compound  symmetry  theory  mean distance from Pb to its 4 nearest neighbours [Å]  mean distance from Si to its 4 nearest neighbours [Å]
PbSiGe4  Cc  DFT-r2SCAN  2.700  2.419